Q: What does ωB97X-D3(BJ) give for gaseous GeN⁺ (triplet, cation of: germanium mononitride)?
A: The E_ZPE is 0.042 eV and the harmonic vibrational wavenumber is 673 cm^-1.